First-principles data

1. Ti3NiRh2 in P4/mmm: rev-vdW-DF2+SOC density of states within about 0.2 eV of the Fermi energy 1.310 states/eV per atom
2. Co4Ir in I4/m: r2SCAN average volume per atom 11.8 Å3/atom
3. AsSeBr in P63mc: DD-PBE0 computed smallest valence-to-conduction band gap at the same k-point 1.503 eV
4. ZnRb2Cl2Br2 in I4/mmm: HISS (remark: without LO-TO splitting) highest-frequency Γ mode without LO–TO splitting 189 cm⁻¹